DFT results

AlH2(Me-amd) adsorbed on Al-terminated Ni2Al3(10-11), Me-amd: N,N'-dimethylacetamidinate
functional: rev-vdW-DF2
remark: this method missed its lab check on binding energies
adsorption free energy in the harmonic approximation at 200 °C and 10 Pa: -1.25 eV
adsorption free energy in the harmonic approximation at 300 °C and 10 Pa: -0.90 eV
adsorption free energy in the harmonic approximation at 400 °C and 10 Pa: -0.55 eV